DFT results

a-HfO2 (6.7 OH/nm²), reaction CH3O3S* + H2O → MeSO3H + OH* at a full inhibitor layer of methanesulfonic acid (bound by MeSO3H + OH* → CH3SO3* + H2O; 4.2 per nm²), cell footprint 1.19 nm², gas pressure set to 10 Pa
functional: transition-state theory on rev-vdW-DF2//r²SCAN+rVV10
remark: r2SCAN+rVV10 missed its lab check on layers' densities and losses; a higher saddle may lie on the way; an upper limit; one patch of a glass that a learned potential made
Arrhenius activation energy of the reaction from the adsorbed state at 250 °C: 2.40 eV
log10 of the first-order rate constant for reaction of the adsorbed species, in s⁻¹, at 250 °C: -10.0
log10 of the reaction probability at 250 °C: -19.7

atomic F adsorbed on GaAs(100)-(2×2), ending in As-S pairs, coverage of 0.78 nm⁻²
functional: rev-vdW-DF2//r²SCAN+rVV10
remark: not checked against measurements; a bond of the surface opens
binding energy to the surface (negative if bound): -3.35 eV
adsorption energy relative to ½ F2: -2.17 eV

cluster of 3 Ir atoms on Mo(110), unreacted with the surface
functional: RPBE
remark: the same calculation in r2SCAN+rVV10 missed its lab check
energy of the heaped or upright form less the flat-lying form: 2.89 eV

Au_1 on Ir(111)
functional: transition-state theory on RPBE with r²SCAN+rVV10's prefactor
remark: the same calculation in r2SCAN+rVV10 missed its lab check on barriers
jump rate per path along the easiest diffusion direction at 25 °C: 6.2e+09 s⁻¹
jump rate per path along the easiest diffusion direction at 100 °C: 1.8e+10 s⁻¹
jump rate per path along the easiest diffusion direction at 250 °C: 6.1e+10 s⁻¹

clean (110) surface of tungsten, bis(acetylacetonato)dioxomolybdenum adsorbed on a full inhibitor layer of aniline (bound by aniline → C6H6N* + ½ H2; 2.0 per nm²), less one molecule per cell,, slab cell with a surface area of 1.48 nm²
functional: r²SCAN+rVV10
remark: not checked against measurements
adsorption energy for molecular (undissociated) adsorption, negative if favourable: -5.96 eV

silanol-terminated SiO2(101) in the α-cristobalite structure, αOH = 4.9 OH/nm² (single silanols only), reaction O-Hf(NEtMe)3* + HCOOH → O-Hf(NEtMe)2(O2CH)* + HNEtMe (co-reactant's ligand exchange; following O-H* + Hf(NEtMe)4 → O-Hf(NEtMe)3* + HNEtMe; the grafted Hf is bonded to one O and one OH of the surface), lateral cell area of 1.63 nm²
functional: r²SCAN+rVV10
remark: the saddle may be that of another motion
ΔZPE‡ (transition state minus adsorbed state): -0.04 eV
zero-point vibrational energy (ZPVE) correction to the TS energy, relative to the separated reactants: 0.03 eV

Sn(NO3)4 in solid form, molecular crystal, sp. gr. P21/c, Z(primitive) = 4
functional: r²SCAN-D4//rev-vdW-DF2
remark: the same calculation in rev-vdW-DF2 missed its lab check on differences between like compounds
static sublimation energy without vibrational contributions: 84.3 kJ mol⁻¹
heat of sublimation at 298 K: 79.0 kJ mol⁻¹
static sublimation energy (D4 dispersion term only): 46.8 kJ mol⁻¹

low-density a-InGaZnO4 (ρ = 5.24 g/cm³), O atom (bonded to 1 In and 2 Ga at 1.85 to 2.24 Å), pristine structure from quench run 7
functional: HSE06 on r²SCAN geometries
remark: such values missed their lab check; a learned potential made the glass
oxygen-17 quadrupolar coupling C_Q: 5.22 MHz

Ti(NH)I* + H* -> Ti(NH)* + HI* on N/Ti-terminated TiN (100)
functional: rev-vdW-DF2
remark: this method missed its lab check; no saddle, and the path may rise further; the top lies below the separated reactants or products
top of the proposed energy profile, referenced to the individually adsorbed reactants: 2.28 eV

Rh(C2H4)2(acac) adsorbed on Rh(211) precovered with 11.2 B per nm², 1.78 nm² cell, acac: acetylacetonate
functional: RPBE//rev-vdW-DF2
remark: the same calculation in rev-vdW-DF2 missed its lab check on clean surfaces
ΔE_ads (negative for stable adsorption): 0.10 eV

Co at the Σ3 (112)[1-10] symmetric tilt grain boundary in fcc Cu, one solute atom per 0.63 nm²
functional: RPBE
remark: the same calculation in r2SCAN missed its lab check
solute segregation energy to the lowest-energy site from a substitutional site in bulk Cu (negative if bound): 0.04 eV

wurtzite AlN, carbon dopant on an aluminum site (C_Al), charge -2, spin 1/2, about Cs symmetry, nucleus: Al with 4 N at 1.83 to 1.91 Å, 4.39 Å from the atom with the most spin
functional: DFT-HSE06
remark: this charge is never the stable one; the isotropic part lacks core polarization
²⁷Al Fermi contact coupling A_iso: 7.40 MHz
²⁷Al dipolar hyperfine coupling b (A∥ = a_iso + 2b): 0.71 MHz

clean (0001) surface of ruthenium, reaction Ta(NMe2)5 → C10H29N5Ta* + H* (by C-H scission; Ta(NMe2)5 = pentakis(dimethylamido)tantalum) at a full inhibitor layer of acetylacetone (enol) (bound by Hacac → C5H7O2* + ½ H2; 2.5 per nm²), less one molecule per cell,, slab cell with a surface area of 1.57 nm²
functional: r²SCAN+rVV10
remark: not checked against measurements
ΔETS (vs. separated reactants): -0.36 eV
activation barrier from the adsorbed state: 0.81 eV
ΔE‡ shift of the TS level by the inhibitor (inhibited − uninhibited, best site on each): 1.78 eV

the gas-phase ion-pair formation e⁻ + MoS → Mo⁺ + S⁻ + e⁻
functional: ωB97M-V//ωB97X-D3(BJ)
remark: not checked against measurements; unsure, as CCSD(T) disagrees
reaction threshold energy from thermochemistry at 0 K: 8.43 eV

α-GeTe (R3m), aluminum interstitial defect (Al_i)
functional: r²SCAN+rVV10 with HSE06 band edges
remark: a lower state may be missing; this method missed its lab check on levels
zero-phonon transition energy for hole capture by the q = +2 defect: 0.39 eV
relaxation energy for hole capture in charge state +2: 0.16 eV
mean phonon energy of the q → q + 1 hole-capture transition with q = +2: 12 meV
Huang–Rhys factor (lower bound) for hole capture in the +2 charge state: 13.4
classical nonradiative hole-trapping barrier (defect charge +2 before capture): 0.08 eV
FWHM at 300 K of the luminescence from hole capture by a centre of charge +2: 0.22 eV

H-terminated Si(100)-(2×1), one H per dimer atom, after substituting Br for 5.1 H per nm², A = 1.18 nm² per surface cell
functional: r²SCAN+rVV10
number of cleaved back bonds in the supercell: 0.0